First-principles data

Q: What does PBEsol give for orthorhombic Au2Cr3Pt3 [Cmmm, orthorhombic] (remark: not the ground state; doubtful: the cell and its end members may not have kept one structure)?
A: The energy relative to the composition-weighted average of Cr3Pt5 and Cr3Au5 in their Cmmm forms is 123.2 meV per atom.